First-principles data

We ran DFT (PBE) on rhombohedral TiVCN (space group R3m) and found that its mass density is 5.518 g/cm3, its average distance from each atom to its closest neighbor is 2.094 Å, its lattice parameter along the a axis is 2.978 Å, its c-axis lattice parameter is 14.67 Å and its average distance from the V site to its 6 nearest neighbors is 2.096 Å.
We ran PBE+D3(BJ) on trigonal ZrPtSSe3 (space group P3m1) and found that its mass density is 7.039 g/cm3, its average distance from each atom to its closest neighbor is 2.558 Å, its lattice parameter along the a axis is 3.704 Å, its c-axis lattice parameter is 11.02 Å and its average distance from the Zr site to its 6 nearest neighbors is 2.630 Å.
We ran DFT (PBE) on CdTe (under uniaxial strain of -1.6% in the [001] direction) and found that its mass density is 5.577 g/cm3, its average distance from each atom to its closest neighbor is 2.853 Å, its minimum first-shell distance around Te is 2.853 Å, its longest Te–neighbour distance in the first coordination sphere is 2.853 Å and its mean ε_trans is 0.631 %. When unstrained CdTe (cubic, F-43m) is measured, the density is 5.86 g/cm³.
We ran DFT (PBE) on hexagonal TaNbC2 (space group P-6m2) and found that its mass density is 9.352 g/cm3, its average distance from each atom to its closest neighbor is 2.149 Å, its lattice parameter along the a axis is 3.722 Å, its c-axis lattice parameter is 4.408 Å and its average distance from the C site to its 4 nearest neighbors is 2.163 Å.
We ran r2SCAN meta-GGA on monoclinic Pb2TeS (space group Cm) and found that its mass density is 7.486 g/cm3, its average distance from each atom to its closest neighbor is 2.895 Å, its lattice parameter along the a axis is 6.427 Å, its b is 18.74 Å, its c-axis lattice parameter is 6.344 Å and its conventional unit cell angle β is 90.28 deg.
We ran DFT (PBE) on bcc V and found that its mass density is 6.249 g/cm3, its average distance from each atom to its closest neighbor is 2.600 Å, its lattice parameter along the a axis is 3.003 Å and its average distance from the V site to its 8 nearest neighbors is 2.600 Å. Experiment gives it a density of 6 g/cm³ (bc cubic, 293 K) and a = 3.03 Å (bcc).
When trigonal PbMgSe2 (space group P3m1) is calculated with rev-vdW-DF2, the mass density is 5.920 g/cm3, the average distance from each atom to its closest neighbor is 2.719 Å, the lattice parameter along the a axis is 4.113 Å, the c-axis lattice parameter is 14.91 Å and the mean first-shell distance at the Mg site is 2.735 Å.
When cubic SnSi7 (space group P-43m) ((001)-plane biaxial strain: -0.5%) is calculated with DFT (PBE), the mass density is 2.981 g/cm3, the average distance from each atom to its closest neighbor is 2.408 Å, the minimum first-shell distance around Sn is 2.541 Å, the longest Sn–neighbour distance in the first coordination sphere is 2.541 Å and the relative change in the (001) interplanar spacing is 0.382 %.
We ran DFT (PBE) on tetragonal CaSnS3 (space group P4mm) and found that its mass density is 3.127 g/cm3, its average distance from each atom to its closest neighbor is 2.543 Å, its lattice parameter along the a axis is 4.668 Å, its c-axis lattice parameter is 6.213 Å and its average distance from the Sn site to its 5 nearest neighbors is 2.526 Å.
When ScTaInC (space group P-6m2) is calculated with DFT (PBEsol), the mass density is 9.011 g/cm3, the average distance from each atom to its closest neighbor is 2.414 Å, the lattice parameter along the a axis is 3.199 Å, the c-axis lattice parameter is 14.67 Å and the average distance from the Ta site to its 3 nearest neighbors is 2.166 Å.
We ran PBE+D3(BJ) on trigonal Ga4TeSe2S (space group P3m1) and found that its mass density is 4.941 g/cm3, its average distance from each atom to its closest neighbor is 2.467 Å, its lattice parameter along the a axis is 3.809 Å, its c-axis lattice parameter is 15.96 Å and its average distance from the Ga site to its 4 nearest neighbors is 2.485 Å.
When trigonal RuIrNi (space group P3m1) is calculated with DFT (PBE), the mass density is 14.68 g/cm3, the average distance from each atom to its closest neighbor is 2.608 Å, the lattice parameter along the a axis is 2.681 Å, the c-axis lattice parameter is 6.397 Å and the average distance from the Ir site to its 12 nearest neighbors is 2.669 Å.
We ran DFT (PBE) on monoclinic In2GaAlSb4 (space group Cm) and found that its mass density is 5.087 g/cm3, its average distance from each atom to its closest neighbor is 2.742 Å, its lattice parameter along the a axis is 16.84 Å, its b is 4.534 Å, its c-axis lattice parameter is 7.850 Å and its conventional unit cell angle β is 117.6 deg.
We ran PBE+D3(BJ) on InB3N4 (space group Pmm2) and found that its mass density is 3.776 g/cm3, its average distance from each atom to its closest neighbor is 1.491 Å, its lattice parameter along the a axis is 2.654 Å, its b is 6.091 Å, its c-axis lattice parameter is 5.530 Å and its average distance from the In site to its 3 nearest neighbors is 1.987 Å.
When hexagonal MoWS2Te2 (space group P-6m2) is calculated with PBE+D3(BJ), the mass density is 8.132 g/cm3, the average distance from each atom to its closest neighbor is 2.563 Å, the lattice parameter along the a axis is 3.302 Å, the c-axis lattice parameter is 12.95 Å and the average distance from the W site to its 6 nearest neighbors is 2.442 Å.
When monoclinic PbGeSi10 (space group Cm) is calculated with DFT (PBE), the mass density is 3.514 g/cm3, the average distance from each atom to its closest neighbor is 2.383 Å, the lattice parameter along the a axis is 20.64 Å, the b is 3.957 Å, the c-axis lattice parameter is 6.879 Å and the conventional unit cell angle β is 109.4 deg.
When trigonal Zn4S2SeTe (space group P3m1) is calculated with DFT (PBEsol), the mass density is 4.998 g/cm3, the average distance from each atom to its closest neighbor is 2.377 Å, the lattice parameter along the a axis is 3.959 Å, the c-axis lattice parameter is 13.03 Å and the average distance from the Zn site to its 4 nearest neighbors is 2.435 Å.
When cubic Au4In5Ga3 (space group P-43m) is calculated with r2SCAN meta-GGA, the mass density is 9.835 g/cm3, the average distance from each atom to its closest neighbor is 2.764 Å, the lattice parameter along the a axis is 6.425 Å and the average distance from the Au site to its 8 nearest neighbors is 2.783 Å.
We ran DFT (PBEsol) on rhombohedral LiGaTe2 (space group R3m) and found that its mass density is 4.731 g/cm3, its average distance from each atom to its closest neighbor is 2.589 Å, its lattice parameter along the a axis is 4.340 Å, its c-axis lattice parameter is 21.42 Å and its average distance from the Ga site to its 4 nearest neighbors is 2.692 Å.
When rhombohedral CuCdC2O6 (space group R-3) is calculated with DFT (PBE), the mass density is 4.541 g/cm3, the average distance from each atom to its closest neighbor is 1.486 Å, the lattice parameter along the a axis is 4.850 Å, the c-axis lattice parameter is 15.94 Å and the average distance from the Cu site to its 6 nearest neighbors is 2.136 Å.
When rhombohedral Sn2ZrTiO6 (space group R3m) is calculated with r2SCAN meta-GGA, the mass density is 5.766 g/cm3, the average distance from each atom to its closest neighbor is 2.004 Å, the lattice parameter along the a axis is 5.749 Å, the c-axis lattice parameter is 14.27 Å and the shortest Sn nearest-neighbor distance is 2.217 Å.
When rhombohedral CsZnAs3O6 (space group R3) is calculated with r2SCAN meta-GGA, the mass density is 4.229 g/cm3, the average distance from each atom to its closest neighbor is 1.897 Å, the lattice parameter along the a axis is 9.393 Å and the c-axis lattice parameter is 8.002 Å.
We ran DFT (PBE) on rhombohedral BiAlO3 (space group R3c) (at 2.5 GPa, started as P1) and found that its mass density is 8.418 g/cm3, its average distance from each atom to its closest neighbor is 1.983 Å and its shortest Bi nearest-neighbor distance is 2.353 Å. Measurements on BiAlO3 (perovskite, R3c) at ambient pressure find a density of 8.201 g/cm³ (from unit-cell volume).
We ran DFT (PBEsol) on tetragonal SrMnPb2 (space group P4/nmm) and found that its mass density is 8.216 g/cm3, its average distance from each atom to its closest neighbor is 3.017 Å, its lattice parameter along the a axis is 4.516 Å, its c-axis lattice parameter is 11.04 Å and its mean first-shell distance at the Pb site is 3.192 Å.